Calculated properties

Crystal	Case	Functional	Remark	Result
Si vacancy near the SiO2/relaxed Si0.75Ge0.25(001) interface	in the Si0.75Ge0.25, 7.9 Å away from interface 1, site bonded to 1 germanium and 3 silicon atoms	HSE	one site in one model	net spin polarization N↑ − N↓ in charge state +1 1 Bohr magnetons; smallest Si-Ge spacing across the vacancy for defect charge +1 3.23 Å; Hirshfeld spin on the main spin-bearing atom, Si, q = +1 0.46 Bohr magnetons
amorphous ternary oxide containing indium and zinc in a mole ratio of 5 to 1	O atom (bonded to 4 In at 2.15 to 2.63 Å), defect-free, melt-quenched sample 5	r²SCAN	such values missed their lab check; a learned potential made the glass	oxygen-17 quadrupolar coupling C_Q 3.52 MHz; electric field gradient asymmetry parameter 0.79